## SrPuO<sub>3</sub> (strontium plutonate) (Imma, no. 74)
r2SCAN meta-GGA results
CBM effective mass: 8.40 m_e

## CrGeON (Pmc21)
r2SCAN meta-GGA results
CBM effective mass: 0.55 m_e

## V<sub>3</sub>O<sub>13</sub>P<sub>3</sub> (P2<sub>1</sub>/m, no. 11)
r2SCAN+U results
CBM effective mass: 12.00 m_e

## Ba3CaTe4 (Cmmm)
r2SCAN+rVV10 results
CBM effective mass: 0.41 m_e

## AgLaI<sub>4</sub> (C2/m, no. 12)
r2SCAN+rVV10 results
CBM effective mass: 1.80 m_e

## C5H8N4O6 (P-1)
r2SCAN+rVV10 results
CBM effective mass: 3.70 m_e

## Sr4GdBiO8 (P2/m)
r2SCAN meta-GGA results
CBM effective mass: 0.65 m_e

## MoAg<sub>3</sub>O<sub>3</sub>F<sub>3</sub> (R3, no. 146)
r2SCAN meta-GGA results
CBM effective mass: 1.10 m_e

## TcLi<sub>2</sub>Na<sub>2</sub>O<sub>4</sub> (C2/m, no. 12)
r2SCAN meta-GGA results
CBM effective mass: 33.00 m_e

## TaIrSr<sub>2</sub>O<sub>6</sub> (Fm-3m, no. 225)
r2SCAN meta-GGA results
CBM effective mass: 0.47 m_e

## TcAcSrN<sub>4</sub> (P2<sub>1</sub>/m, no. 11)
r2SCAN meta-GGA results
CBM effective mass: 1.40 m_e

## Li<sub>2</sub>Fr<sub>2</sub>GeO<sub>4</sub> (P-1, no. 2)
r2SCAN meta-GGA results
CBM effective mass: 0.35 m_e

## TiNF (titanium nitride fluoride) (P4/nmm, no. 129)
r2SCAN meta-GGA results
CBM effective mass: 0.39 m_e

## KCuPaTe3 (Cmcm)
r2SCAN+rVV10 results
CBM effective mass: 5.90 m_e

## VNbBaO<sub>6</sub> (P3, no. 143)
r2SCAN meta-GGA results
CBM effective mass: 13.00 m_e

## AuFr<sub>5</sub>PoO<sub>2</sub> (P4/mmm, no. 123)
r2SCAN+rVV10 results
CBM effective mass: 0.42 m_e

## LiTlPb2Br6 (R3)
r2SCAN+rVV10 results
CBM effective mass: 1.10 m_e

## Na2TlScBr6 (R3)
r2SCAN+rVV10 results
CBM effective mass: 5.00 m_e

## ReTl<sub>2</sub>F<sub>6</sub> (P-3m1, no. 164)
r2SCAN meta-GGA results
CBM effective mass: 19.00 m_e

## Ti<sub>2</sub>ON<sub>2</sub> (P1, no. 1)
r2SCAN meta-GGA results
CBM effective mass: 0.91 m_e

## NiTeF<sub>6</sub> (R-3, no. 148)
r2SCAN+U results
CBM effective mass: 4.90 m_e

## HgSrI<sub>2</sub> (R-3m, no. 166)
r2SCAN+rVV10 results
CBM effective mass: 0.88 m_e

## MnIn2SnO6 (R-3)
r2SCAN+U results
CBM effective mass: 0.28 m_e

## AuAsSe<sub>4</sub> (P-1, no. 2)
r2SCAN+rVV10 results
CBM effective mass: 0.67 m_e

## C<sub>12</sub>H<sub>22</sub>Cl<sub>2</sub>CoN<sub>2</sub>O<sub>12</sub> (P-1, no. 2)
r2SCAN+U+rVV10 results
CBM effective mass: 17.00 m_e

## VPaO<sub>4</sub> (Cmmm, no. 65)
r2SCAN meta-GGA results
CBM effective mass: 3.40 m_e

## Ba<sub>3</sub>Ge<sub>6</sub>O<sub>9</sub>N<sub>4</sub> (P3, no. 143)
r2SCAN meta-GGA results
CBM effective mass: 0.41 m_e

## Cr<sub>3</sub>RbSe<sub>3</sub> (P6<sub>3</sub>/m, no. 176)
r2SCAN meta-GGA results
CBM effective mass: 1.10 m_e

## GaSeS (P1)
r2SCAN+rVV10 results
CBM effective mass: 0.38 m_e

## WTlOCl<sub>4</sub> (C2/m, no. 12)
r2SCAN+U+rVV10 results
CBM effective mass: 1.60 m_e

## BaO<sub>6</sub> (C2/c, no. 15)
r2SCAN meta-GGA results
CBM effective mass: 5.90 m_e

## KO<sub>4</sub>H<sub>4</sub>F (Pbca, no. 61)
r2SCAN meta-GGA results
CBM effective mass: 3.20 m_e